DFT results

isolated neutral Rb–Tc atom pair, lowest electronic state found, relative to the separate atoms by scalar-relativistic LDA (remark: not checked against measurements) -> pair interaction energy at an interatomic distance of 2.4 Å -0.648 eV, pair interaction energy at an interatomic distance of 2.6 Å -0.978 eV, pair interaction energy at an interatomic distance of 2.8 Å -1.209 eV
perovskite SrTiO3 supercell of 4 formula units with 1 Sr removed and 2 H added interstitially, lowest arrangement found, stress-free, space group Cm, pseudocubic axes a ≤ b ≤ c, single domain at 0 K and fixed strain by r2SCAN+rVV10 with PBEsol's Born charges and ε∞ (remark: this method missed its lab check; functionals disagree over twofold along one direction; the cell is polar, so this may be a frozen ferroelectric's response; omits the quantum motion that keeps real SrTiO3 non-polar) -> average static dielectric constant 56.7, static k-value in the a direction 108, b-axis static dielectric constant 31.9, static dielectric tensor component εcc 30.3
aqueous-phase conversion of [Ge(OH)5]⁻ to [Ge(C4H4O6)(OH)3(H2O)]⁻ by C4H6O6 with release of H2O, ligand, in any protonation state: L-tartrate by r2SCAN-D4/SMD//B3LYP-D4 with no outer waters (remark: not checked against measurements, and ωB97M-V/SMD's mean absolute error on binding constants is 8.1 log units) -> log_10 K (25 °C) 9.6
polar orthorhombic (Pca21) ZrO2 with Gd on 12.5% of the cation sites and Ta on 12.5% of the cation sites, stress-free, one quasi-random Zr24Gd4Ta4O64 cell by r2SCAN+rVV10 (remark: not checked against measurements) -> average ion-clamped dielectric constant ε∞ 5.05
niobium(IV) carbide (NbC) in Fm-3m, no. 225, molybdenum diffusion by exchange with a vacancy, on Nb's site, paired with a vacancy of Nb by r²SCAN (remark: not checked against measurements; activation energies built on it missed their lab check) -> activation energy for migration in three dimensions 4.52 eV, highest transition-state energy among the impurity hops, referenced to the ground-state impurity–vacancy complex 4.32 eV
sinoite (disilicon dinitride oxide), Ge_{Si} center, charge 0, atom: N with 2 Si at 1.72 Å and 1 Ge at 1.81 Å, 1.8 Å from the defect by r2SCAN ΔSCF (remark: such values missed their lab check) -> N 1s core-electron binding energy shift (ΔCEBE) relative to the pristine lattice 0.06 eV, initial-state N 1s binding-energy shift with respect to the pristine crystal 0.25 eV, screening contribution to the N 1s binding-energy shift with respect to the pristine crystal -0.19 eV
In4PbBi3 in I4/mcm, r2SCAN structure by HSE06 + Boltzmann transport with a constant mean free path (remark: the same calculation in r2SCAN missed its lab check; without dispersion, so weakly bound layers or chains may lie too far apart; so anisotropic that a polycrystal's value can lie far from the mean) -> effective carrier density derived from the magnitude of the averaged Hall coefficient at 295 K 0.644 ×10²² cm⁻³, Hall mobility per nm of mean free path at 295 K 4.12 cm²/(V s)
hydroxylated m-ZrO2(-111) with 4.5 × 10¹⁴ bridging OH/cm², bis(ethylcyclopentadienyl)ruthenium adsorbed on a full inhibitor layer of butanal (bound by butanal + H* → C4H9O*; 3.0 per nm²), 1.33 nm² cell by rev-vdW-DF2//r2SCAN+rVV10 (remark: not checked against measurements) -> ΔE_ads for the molecularly adsorbed state (negative = stable) -0.55 eV
reaction Co(acac)3(g) + 2 SiH4(g) → CoSi2(s) + 6 C2H4(g) + 3 CO2(g) + 5/2 H2(g), acac: acetylacetonate by optB88-vdW//rev-vdW-DF2 (remark: this method missed its lab check, putting depositions too far uphill) -> reaction energy (electronic) 2.73 eV, free energy change of the reaction at 200 °C, 1 bar of each gas -3.70 eV, free energy change of the reaction at 300 °C, 1 bar of each gas -4.94 eV, free energy change of the reaction at 400 °C, 1 bar of each gas -6.18 eV
initially clean α-Al2O3(0001) after 1:2 replacement of oxygen by bromine (2.9 O nm⁻² replaced), reaction O(surface) + 2 HBr(g) → 2 Br(surface) + H2O(g), 1.37 nm² cell by r2SCAN+rVV10 (remark: not checked against measurements; a rebuilt layer, which a real surface needn't reach) -> coverage-averaged reaction energy, 0 → this coverage -1.57 eV, mean ΔE_rxn from 0.7 nm⁻² up to this coverage -1.54 eV
amorphous InGaZnO4, Ga atom (neighbours O at 1.81, 1.83, 1.89 and 1.89 Å; nearest metal In at 2.98 Å; 2.45 Å from the defect) at an O vacancy (charge +2; the missing O was bonded to 2 In and 1 Zn; nearest metals In at 2.2 Å, Ga at 2.4 Å, Zn at 2.7 Å, Ga at 3.0 Å and In at 3.0 Å) by HSE06 ΔSCF on r2SCAN geometries (remark: not checked against measurements; a learned potential made the glass; without the cell's charged background, about 0.2 eV higher per unit of positive charge) -> Ga 2p binding energy relative to the average for gallium in the defect-free film -0.06 eV
H-terminated Si(111) (one H per top-layer Si atom), C atom (in C5H3F6O2; bonded to H and 2 C) of reacted hexafluoroacetylacetone (enol) (turned into C5H3F6O2 (with H from the slab, on Si)), coverage 0.87 per nm² by r2SCAN+rVV10 (remark: other products may be lower) -> C–H bond length 1.08 Å, d_min(C–C) 1.34 Å, largest bonded C–C distance 1.49 Å, height relative to the topmost heavy atom of the surface before adsorption 3.3 Å
pristine Ru(0001), reaction HfCl4 → HfCl3* + Cl* at a full inhibitor layer of CF3COOH (bound by CF3COOH → C2O2F3* + ½ H2; 6.3 per nm²), 1.57 nm² cell by r2SCAN+rVV10 (remark: the inhibitors move aside, over an unknown barrier) -> d(Hf–Cl) of the reacting pair at the TS 2.79 Å, d(Cl–Ru) of the reacting pair at the TS 3.92 Å
reaction CHF=CH(g) + e⁻ → CHFC(g) + H⁺(g) + 2e⁻, parent molecule: 2-fluorovinyl radical by r2SCAN-D4//ωB97X-D3(BJ) (remark: not checked against measurements) -> 0 K thermochemical limit for the reaction 17.99 eV
the gas-phase dissociative ionization e⁻ + SnH3Et → SnH3 + C2H5⁺ + 2 e⁻ by CCSD(T)//ωB97X-D3(BJ) (remark: not checked against measurements) -> 0 K thermochemical limit for the reaction 10.86 eV
rhombohedral LaAlO3 in R-3c, F on O's site, in its lowest form at each charge by DD-r2SCAN (remark: rough, as the host's stress is far from linear; not checked against measurements) -> lowest eigenvalue of the elastic dipole tensor in charge state +1, with the Fermi level at the VBM (positive for lattice expansion) 0.5 eV, middle eigenvalue of the elastic dipole tensor, charge state +1, EF at the valence band maximum (positive for lattice expansion) 1.3 eV, largest eigenvalue of the defect force-dipole tensor at charge +1, with the Fermi level at the valence band edge (positive when the defect expands the lattice) 1.3 eV